Compound, Symmetry, Functional, Excess enthalpy over a mechanical mixture of I-42m Mg2HgZnSe4 and I-42m Mg2HgZnS4 [meV/atom]
HgMg2S3SeZn, "Cm, #8", HSEsol, 3.697